Calculated properties

crystal	symmetry	system	method	remark	result
CuFeP	P-62m	-	vdW-DF	-	average DOS within approximately ±0.2 eV of the Fermi level 0.519 states/eV per atom; spin polarization near EF 0.52 %; largest on-site spin moment 2.029 μB
ZrTi2N2O	I4mm, #107	+1.5% biaxial strain in the (100) plane	DFT-PBEsol	-	cell volume per atom 10 Å3/atom
tin carbide	P63mc, #186	-	HSE06@PBE	-	computed direct band gap 1.479 eV
SnCd2SeTe2	Imm2, #44	-	SevenNet-0 (machine-learned potential)	without LO-TO splitting	highest phonon wavenumber at q = 0 (without LO–TO splitting) 110 cm^-1